{"compound": "aqueous conversion of [Co(C2H7O7P2)(H2O)4]²⁺ (octahedral, singlet, ligand bound by 2 phosphoryl O, protonated at alcohol O and phosphoryl O ×3) to [Co(C2H7O7P2)(H2O)5]²⁺ (octahedral, quintet, ligand bound by 1 phosphoryl O, protonated at phosphoryl O ×4)", "system": "balanced by liquid water; ligand, in any protonation state: 1-hydroxyethane-1,1-diphosphonate", "method": "r2SCAN-D4/SMD//B3LYP-D4 with no outer waters", "remark": "not checked against measurements", "standard free energy change ΔG° at 25 °C [kJ mol⁻¹]": 70.3}
{"compound": "aqueous conversion of [Zn(C7H3NO4)(H2O)4] (octahedral, singlet, ligand bound by 1 carboxyl O and 1 ring N) to [Zn(C7H3NO4)(H2O)3] (trigonal bipyramidal, singlet, ligand bound by 1 carboxyl O and 1 ring N)", "system": "balanced by liquid water; ligand, in any protonation state: dipicolinate", "method": "LC-ωPBE-D3(BJ)/SMD//B3LYP-D4 with no outer waters", "remark": "not checked against measurements", "standard free energy change ΔG° at 25 °C [kJ mol⁻¹]": -6.1}
{"compound": "the aqueous conversion of [FeCl3(OH)(H2O)]⁻ (trigonal bipyramidal, sextet) to [FeCl3(OH)]⁻ (tetrahedral, sextet)", "system": "balanced by liquid water", "method": "ωB97M-V/SMD//B3LYP-D4 with no outer waters", "remark": "not checked against measurements", "standard free energy change ΔG° at 25 °C [kJ mol⁻¹]": -18.2}
{"compound": "aqueous conversion of [Ag(C2O4)(OH)]²⁻ (linear, singlet, ligand bound by 1 carboxyl O) to [Ag(C2O4)(OH)]²⁻ (T-shaped, singlet, ligand bound by 2 carboxyl O)", "system": "ligand, in any protonation state: oxalate", "method": "LC-ωPBE-D3(BJ)/SMD//B3LYP-D4 with no outer waters", "remark": "not checked against measurements", "standard free energy change ΔG° at 25 °C [kJ mol⁻¹]": 3.6}
{"compound": "aqueous conversion of [Y(NH2O)(H2O)6]²⁺ (distorted dodecahedral, singlet, ligand bound by 1 O on N and 1 amine N) to [Y(NH2OH)(OH)(H2O)6]²⁺ (dodecahedral, singlet, ligand bound by 1 O on N, protonated at amine N)", "system": "balanced by liquid water; ligand, in any protonation state: hydroxylamine", "method": "LC-ωPBE-D3(BJ)/SMD//B3LYP-D4 with no outer waters", "remark": "not checked against measurements", "standard free energy change ΔG° at 25 °C [kJ mol⁻¹]": 10.5}
{"compound": "aqueous conversion of [CuF4(H2O)2]⁻ (octahedral, triplet) to [CuF4(H2O)]⁻ (square pyramidal, singlet)", "system": "H₂O(l) used to balance the equation", "method": "LC-ωPBE-D3(BJ)/SMD//B3LYP-D4 with no outer waters", "remark": "not checked against measurements", "standard free energy change ΔG° at 25 °C [kJ mol⁻¹]": -17.0}
{"compound": "the aqueous conversion of [Ba(C6H6O7)(H2O)8] (distorted bicapped square antiprismatic, singlet, ligand bound by 1 alcohol OH and 1 carboxyl O, protonated at carboxyl O and coordinated alcohol O) to [Ba(C6H6O7)(H2O)5] (pentagonal bipyramidal, singlet, ligand bound by 2 carboxyl O, protonated at alcohol O and carboxyl O)", "system": "balanced by liquid water; ligand, in any protonation state: citrate", "method": "PBE0-D3(BJ)/SMD//B3LYP-D4 with no outer waters", "remark": "not checked against measurements", "standard free energy change ΔG° at 25 °C [kJ mol⁻¹]": -29.3}
{"compound": "the aqueous conversion of [Ce(C6H8N3O2)(H2O)7]²⁺ (tricapped trigonal prismatic, doublet, ligand bound by 1 amine N and 1 carboxyl O, protonated at ring N) to [Ce(C6H8N3O2)(H2O)5]²⁺ (square antiprismatic, doublet, ligand bound by 1 amine N, 1 carboxyl O and 1 ring N, protonated at ring N)", "system": "balanced by liquid water; ligand, in any protonation state: L-histidinate", "method": "r2SCAN-D4/SMD//B3LYP-D4 with no outer waters", "remark": "not checked against measurements; Ce's f orbital was held fixed, which can move it by several kJ/mol", "standard free energy change ΔG° at 25 °C [kJ mol⁻¹]": 0.1}
{"compound": "aqueous conversion of [Cd(C5H7O2)(OH)(H2O)2] (distorted trigonal bipyramidal, singlet, ligand bound by 2 carbonyl O) to [Cd(C5H7O2)(OH)(H2O)] (tetrahedral, singlet, ligand bound by 2 carbonyl O)", "system": "balanced by liquid water; ligand, in any protonation state: acetylacetonate", "method": "LC-ωPBE-D3(BJ)/SMD//B3LYP-D4 with no outer waters", "remark": "not checked against measurements", "standard free energy change ΔG° at 25 °C [kJ mol⁻¹]": -5.2}
{"compound": "aqueous conversion of [Hf(C2H3O2)2(H2O)4]²⁺ (dodecahedral, singlet, ligand bound by 4 carboxyl O) to [Hf(C2H3O2)(C2H4O2)(OH)(H2O)5]²⁺ (square antiprismatic, singlet, ligand bound by 2 carboxyl O, protonated at carboxyl O)", "system": "balanced by liquid water; ligand, in any protonation state: acetate", "method": "PBE0-D3(BJ)/SMD//B3LYP-D4 with no outer waters", "remark": "not checked against measurements", "standard free energy change ΔG° at 25 °C [kJ mol⁻¹]": 22.3}
{"compound": "aqueous conversion of [Sn(NO3)(OH)(H2O)] (roughly pyramidal, with the ion at the apex, singlet, ligand bound by 2 O) to [Sn(NO3)(OH)(H2O)3] (square pyramidal, singlet, ligand bound by 1 O)", "system": "balanced by liquid water; ligand, in any protonation state: nitrate", "method": "PBE0-D3(BJ)/SMD//B3LYP-D4 with no outer waters", "remark": "not checked against measurements", "standard free energy change ΔG° at 25 °C [kJ mol⁻¹]": 20.3}
{"compound": "aqueous conversion of [Sr(C2H4NO2)(OH)(H2O)6] (distorted dodecahedral, singlet, ligand bound by 1 carboxyl O) to [Sr(C2H4NO2)(OH)(H2O)4] (capped octahedral, singlet, ligand bound by 1 amine N and 1 carboxyl O)", "system": "balanced by liquid water; ligand, in any protonation state: glycinate", "method": "r2SCAN-D4/SMD//B3LYP-D4 with no outer waters", "remark": "not checked against measurements", "standard free energy change ΔG° at 25 °C [kJ mol⁻¹]": 8.9}
{"compound": "aqueous conversion of [Bi(C2H3O2)2(H2O)5]⁺ (distorted dodecahedral, singlet, ligand bound by 3 carboxyl O) to [Bi(C2H3O2)2(H2O)3]⁺ (capped trigonal prismatic, singlet, ligand bound by 4 carboxyl O)", "system": "balanced by liquid water; ligand, in any protonation state: acetate", "method": "LC-ωPBE-D3(BJ)/SMD//B3LYP-D4 with no outer waters", "remark": "not checked against measurements", "standard free energy change ΔG° at 25 °C [kJ mol⁻¹]": -24.3}
{"compound": "aqueous conversion of [WO(C6H4O2)2(OH)]⁻ (distorted octahedral, singlet, ligand bound by 4 phenolic O) to [WO2(C6H4O2)(C6H5O2)(H2O)]⁻ (octahedral, singlet, ligand bound by 3 phenolic O, protonated at phenolic O)", "system": "balanced by liquid water; ligand, in any protonation state: catecholate", "method": "PBE0-D3(BJ)/SMD//B3LYP-D4 with no outer waters", "remark": "not checked against measurements", "standard free energy change ΔG° at 25 °C [kJ mol⁻¹]": 13.0}
{"compound": "aqueous conversion of [Hg(C3H4N2)2(H2O)2]²⁺ (distorted seesaw, singlet, ligand bound by 2 ring N, protonated at ring N ×2) to [Hg(C3H4N2)2]²⁺ (linear, singlet, ligand bound by 2 ring N, protonated at ring N ×2)", "system": "balanced by liquid water; ligand, in any protonation state: pyrazole", "method": "LC-ωPBE-D3(BJ)/SMD//B3LYP-D4 with no outer waters", "remark": "not checked against measurements", "standard free energy change ΔG° at 25 °C [kJ mol⁻¹]": 2.4}
{"compound": "aqueous conversion of [Pb(C6H6O7)(H2O)5] (pentagonal pyramidal, singlet, ligand bound by 1 carboxyl O, protonated at alcohol O and carboxyl O) to [Pb(C6H6O7)(H2O)4] (square pyramidal, singlet, ligand bound by 1 carboxyl O, protonated at alcohol O and carboxyl O)", "system": "balanced by liquid water; ligand, in any protonation state: citrate", "method": "ωB97M-V/SMD//B3LYP-D4 with 12 explicit outer waters and a learned potential's vibrations", "remark": "not checked against measurements; unsure by about 10 kJ/mol", "standard free energy change ΔG° at 25 °C [kJ mol⁻¹]": 16.0}
{"compound": "aqueous conversion of [Ti(C6H6O7)(OH)(H2O)2] (distorted octahedral, doublet, ligand bound by 1 alcohol OH and 2 carboxyl O, protonated at carboxyl O and coordinated alcohol O) to [Ti(C6H5O7)(H2O)3] (octahedral, doublet, ligand bound by 1 alcohol O and 2 carboxyl O, protonated at carboxyl O)", "system": "balanced by liquid water; ligand, in any protonation state: citrate", "method": "PBE0-D3(BJ)/SMD//B3LYP-D4 with no outer waters", "remark": "not checked against measurements", "standard free energy change ΔG° at 25 °C [kJ mol⁻¹]": -5.6}
{"compound": "aqueous conversion of [CeF3(H2O)4] (pentagonal bipyramidal, doublet) to [CeF3(H2O)4] (capped trigonal prismatic, doublet)", "method": "ωB97M-V/SMD//B3LYP-D4 with 12 explicit outer waters and a learned potential's vibrations", "remark": "not checked against measurements; unsure by about 10 kJ/mol", "standard free energy change ΔG° at 25 °C [kJ mol⁻¹]": 12.0}
{"compound": "aqueous conversion of [Zr(C4H4O4)(OH)2(H2O)2] (distorted octahedral, singlet, ligand bound by 2 carboxyl O) to [Zr(C4H5O4)(OH)3(H2O)2] (octahedral, singlet, ligand bound by 1 carboxyl O, protonated at carboxyl O)", "system": "balanced by liquid water; ligand, in any protonation state: succinate", "method": "ωB97M-V/SMD//B3LYP-D4 with no outer waters", "remark": "not checked against measurements", "standard free energy change ΔG° at 25 °C [kJ mol⁻¹]": 0.6}
{"compound": "aqueous conversion of [Zn(C3H4N2)3(H2O)3]²⁺ (octahedral, singlet, ligand bound by 3 ring N, protonated at ring N ×3) to [Zn(C3H4N2)3(H2O)2]²⁺ (trigonal bipyramidal, singlet, ligand bound by 3 ring N, protonated at ring N ×3)", "system": "balanced by liquid water; ligand, in any protonation state: imidazole", "method": "ωB97M-V/SMD//B3LYP-D4 with no outer waters", "remark": "not checked against measurements", "standard free energy change ΔG° at 25 °C [kJ mol⁻¹]": -10.8}
{"compound": "the aqueous conversion of [Te(PO4)(OH)5]²⁻ (octahedral, singlet, ligand bound by 1 phosphoryl O) to [TeO(HPO4)(OH)4]²⁻ (octahedral, singlet, ligand bound by 1 phosphoryl O, protonated at phosphoryl O)", "system": "balanced by liquid water; ligand, in any protonation state: phosphate", "method": "PBE0-D3(BJ)/SMD//B3LYP-D4 with no outer waters", "remark": "not checked against measurements", "standard free energy change ΔG° at 25 °C [kJ mol⁻¹]": -6.4}
{"compound": "aqueous conversion of [Ge(H2PO4)2(OH)3]⁻ (trigonal bipyramidal, singlet, ligand bound by 2 phosphoryl O, protonated at phosphoryl O ×4) to [Ge(HPO4)(H2PO4)(OH)2(H2O)]⁻ (trigonal bipyramidal, singlet, ligand bound by 2 phosphoryl O, protonated at phosphoryl O ×3)", "system": "balanced by liquid water; ligand, in any protonation state: phosphate", "method": "LC-ωPBE-D3(BJ)/SMD//B3LYP-D4 with no outer waters", "remark": "not checked against measurements", "standard free energy change ΔG° at 25 °C [kJ mol⁻¹]": -0.6}
{"compound": "aqueous conversion of [Zr(C6H6NO6)(OH)(H2O)3] (dodecahedral, singlet, ligand bound by 1 amine N and 3 carboxyl O) to [Zr(C6H6NO6)(OH)(H2O)2] (capped octahedral, singlet, ligand bound by 1 amine N and 3 carboxyl O)", "system": "balanced by liquid water; ligand, in any protonation state: nitrilotriacetate", "method": "ωB97M-V/SMD//B3LYP-D4 with no outer waters", "remark": "not checked against measurements", "standard free energy change ΔG° at 25 °C [kJ mol⁻¹]": 0.3}
{"compound": "the aqueous conversion of [WCl2(OH)3(H2O)]⁻ (octahedral, triplet) to [WOCl2(OH)(H2O)]⁻ (trigonal bipyramidal, singlet)", "system": "balanced by liquid water", "method": "LC-ωPBE-D3(BJ)/SMD//B3LYP-D4 with no outer waters", "remark": "not checked against measurements", "standard free energy change ΔG° at 25 °C [kJ mol⁻¹]": 64.1}
{"compound": "the aqueous conversion of [Zr(C3H2O4)(OH)(H2O)4]⁺ (distorted pentagonal bipyramidal, singlet, ligand bound by 2 carboxyl O) to [Zr(C3H2O4)(OH)(H2O)3]⁺ (octahedral, singlet, ligand bound by 2 carboxyl O)", "system": "balanced by liquid water; ligand, in any protonation state: malonate", "method": "ωB97M-V/SMD//B3LYP-D4 with no outer waters", "remark": "not checked against measurements", "standard free energy change ΔG° at 25 °C [kJ mol⁻¹]": 11.2}
{"compound": "the aqueous conversion of [Pd(C10H12N2O8)]²⁻ (square planar, singlet, ligand bound by 2 amine N and 2 carboxyl O) to [Pd(C10H12N2O8)(H2O)]²⁻ (square planar, singlet, ligand bound by 2 amine N and 1 carboxyl O)", "system": "balanced by liquid water; ligand, in any protonation state: ethylenediaminetetraacetate", "method": "LC-ωPBE-D3(BJ)/SMD//B3LYP-D4 with no outer waters", "remark": "not checked against measurements", "standard free energy change ΔG° at 25 °C [kJ mol⁻¹]": 22.7}
{"compound": "aqueous conversion of [Sb(C2H3O2)2(OH)(H2O)] (seesaw, singlet, ligand bound by 2 carboxyl O) to [Sb(C2H3O2)2(OH)] (seesaw, singlet, ligand bound by 3 carboxyl O)", "system": "balanced by liquid water; ligand, in any protonation state: acetate", "method": "LC-ωPBE-D3(BJ)/SMD//B3LYP-D4 with no outer waters", "remark": "not checked against measurements", "standard free energy change ΔG° at 25 °C [kJ mol⁻¹]": -20.4}
{"compound": "aqueous conversion of [La(C2H5O7P2)(H2O)5] (distorted dodecahedral, singlet, ligand bound by 3 phosphoryl O, protonated at alcohol O and phosphoryl O) to [La(C2H5O7P2)(H2O)6] (dodecahedral, singlet, ligand bound by 2 phosphoryl O, protonated at alcohol O and phosphoryl O)", "system": "balanced by liquid water; ligand, in any protonation state: 1-hydroxyethane-1,1-diphosphonate", "method": "PBE0-D3(BJ)/SMD//B3LYP-D4 with no outer waters", "remark": "not checked against measurements", "standard free energy change ΔG° at 25 °C [kJ mol⁻¹]": 10.2}
{"compound": "the aqueous conversion of [Bi(C2HO4)(H2O)6]²⁺ (dodecahedral, singlet, ligand bound by 2 carboxyl O, protonated at carboxyl O) to [Bi(C2HO4)(H2O)7]²⁺ (dodecahedral, singlet, ligand bound by 1 carboxyl O, protonated at carboxyl O)", "system": "balanced by liquid water; ligand, in any protonation state: oxalate", "method": "r2SCAN-D4/SMD//B3LYP-D4 with no outer waters", "remark": "not checked against measurements", "standard free energy change ΔG° at 25 °C [kJ mol⁻¹]": 20.4}
{"compound": "aqueous conversion of [Zr(C4H4O5)(OH)2(H2O)2] (distorted pentagonal bipyramidal, singlet, ligand bound by 1 alcohol OH and 2 carboxyl O, protonated at coordinated alcohol O) to [Zr(C4H4O5)(OH)2(H2O)] (octahedral, singlet, ligand bound by 1 alcohol OH and 2 carboxyl O, protonated at coordinated alcohol O)", "system": "balanced by liquid water; ligand, in any protonation state: L-malate", "method": "r2SCAN-D4/SMD//B3LYP-D4 with no outer waters", "remark": "not checked against measurements", "standard free energy change ΔG° at 25 °C [kJ mol⁻¹]": 1.1}
{"compound": "aqueous conversion of [Bi(NH2OH)(OH)(H2O)6]²⁺ (distorted dodecahedral, singlet, ligand bound by 1 amine N, protonated at O on N) to [Bi(NH2OH)(OH)(H2O)5]²⁺ (pentagonal bipyramidal, singlet, ligand bound by 1 O on N, protonated at amine N)", "system": "balanced by liquid water; ligand, in any protonation state: hydroxylamine", "method": "ωB97M-V/SMD//B3LYP-D4 with no outer waters", "remark": "not checked against measurements", "standard free energy change ΔG° at 25 °C [kJ mol⁻¹]": -20.2}
{"compound": "aqueous conversion of [Cu(C5H10NO2S)(H2O)3]⁺ (octahedral, doublet, ligand bound by 1 amine N, 1 carboxyl O and 1 thioether S) to [Cu(C5H10NO2S)(H2O)4]⁺ (octahedral, doublet, ligand bound by 1 amine N and 1 carboxyl O)", "system": "balanced by liquid water; ligand, in any protonation state: L-methioninate", "method": "PBE0-D3(BJ)/SMD//B3LYP-D4 with no outer waters", "remark": "not checked against measurements", "standard free energy change ΔG° at 25 °C [kJ mol⁻¹]": 19.8}